Task: estimate the r2SCAN+U result for Cu₂AlCrO₄ [P3̄m1].
Answer: mean on site force constant (Cu) 170 N/m, mean on site force constant (Al) 298 N/m, mean on site force constant (Cr) 400 N/m and mean on site force constant (O) 278 N/m

Task: estimate the r²SCAN result for EuCuTeO₆ [P3̄1c].
Answer: mean on site force constant (Eu) 154 N/m, mean on site force constant (Cu) 317 N/m, mean on site force constant (Te) 685 N/m and mean on site force constant (O) 213 N/m